Formula	Symmetry	Theory	Remark	Energy of mixing from SnGeSi4 and GeCSi4 in the C2221 structure [meV/atom]
SnGe2CSi8	C2	DFT (PBE)	doubtful: it includes the strain energy of another functional's geometry	88.90